Simulation summary

With HSE06, we obtain for AgIn2Ni3Zr2 (space group P-4m2) (+3% uniaxial strain along [001], other dimensions held) a computed band gap of 0.0 eV. With M06-HF, we obtain for SrBiO3 (space group P21/c) (-1.5% biaxial strain in the (010) plane) a computed band gap of 6.5 eV. Calculations on Au2CuIn (space group I4/mmm) with r2SCAN-L yield a computed band gap of 0.0 eV. With HSE12, we obtain for CoIn3Pd4 (space group P2/m) (+0.8% biaxial strain in the (001) plane) a computed band gap of 0.0 eV.